When PbCuSO$_{6}$H$_{2}$ [P2$_{1}$/m] is calculated with r2SCAN+U+rVV10, the electrons per atom (filled shells, H 1s) is 0.3, the band centre from the valence band top (filled shells, H 1s) is -6.79 eV, the electrons per atom (filled shells, S 3p) is 1.2, the band centre from the valence band top (filled shells, S 3p) is -7.17 eV, the electrons per atom (filled shells, O 2p) is 4.9 and the band centre from the valence band top (filled shells, O 2p) is -3.99 eV.
We ran r2SCAN on Pd$_{4}$TiZrHfAs$_{4}$ [Pm] and found that its nearest neighbours (Pd–As) is 2.47 Å, its nearest neighbours (Hf–As) is 2.63 Å, its nearest neighbours (Ti–As) is 2.70 Å and its nearest neighbours (Zr–As) is 2.72 Å.
When Ni$_{3}$PdPt intermetallic [C2/m] is calculated with r2SCAN, the net magnetic moment is 0.6 μB per atom.
We ran r2SCAN + SOC on palladium platinum sulfide (PdPt$_{3}$S$_{8}$) [R$\bar{3}$m] and found that its valence spin splitting is 0.00 meV, its valence spin splitting coefficient α is 0.00 eV Å, its conduction spin splitting is 0.00 meV and its conduction spin splitting coefficient α is 0.00 eV Å.
We ran r2SCAN on lanthanum manganese sulfide (LaMn$_{4}$S$_{8}$) [R$\bar{3}$m] and found that its mean Bader basin volume (La) is 22.8 Å³, its mean Bader basin volume (Mn) is 9.7 Å³ and its mean Bader basin volume (S) is 28.1 Å³.
When cerium americium nitride (CeAm$_{2}$N$_{3}$) [Immm] is calculated with r2SCAN, the sizes of spin moments (with spin-orbit coupling, Ce) is 0.49 μB, the sizes of spin moments (with spin-orbit coupling, Am) is 5.45 μB, the sizes of spin moments (with spin-orbit coupling, N) is 0.21 μB and the net spin moment (with spin-orbit coupling) is 12.60 μB per formula unit.
When β-rhenium tetrachloride is calculated with r2SCAN+rVV10, the electron mass (along a) is 10 m_e and the electron mass (normal to the ab plane) is 27 m_e.
When Sc$_{4}$MoRu$_{5}$ intermetallic [P4/mmm] is calculated with r2SCAN, the permittivity at 633 nm (ε1) is 0.91 and the permittivity at 633 nm (ε2) is 22.
We ran r2SCAN+rVV10 on Ba2Ni2Ge [R-3m] and found that its mean Bader basin volume (Ba) is 39.7 Å³, its mean Bader basin volume (Ni) is 16.2 Å³ and its mean Bader basin volume (Ge) is 20.3 Å³.
We ran r2SCAN+rVV10 on rubidium vanadium arsenide (Rb$_{2}$VAs$_{2}$) [Ibam] and found that its largest spin moment within a sphere is 1.34 μB.
When Ba$_{2}$AgSn intermetallic [P2$_{1}$/m] is calculated with r2SCAN, the unscreened plasma energy of free electrons is 2.02 eV, the least unscreened plasma energy over polarisations is 1.50 eV, the lowest plasmon is 8.67 eV, the sunlight absorbed by an opaque piece is 56 %, the daylight through a 10 nm film is 40 % and the width of hyperbolic range is 0.00 eV.
We ran r2SCAN on La$_{5}$Pb$_{4}$ intermetallic [Pnma] and found that its calculated band gap with spin-orbit coupling is 0.00 eV.